DFT results

* HfO2 (Pca21), C on O's site, charge -2, at a 4-fold site of O, C1 symmetry: RPBE at r²SCAN's lattice ⟨d(C–Hf)⟩ over 4 Hf neighbors of the defect C 2.101 Å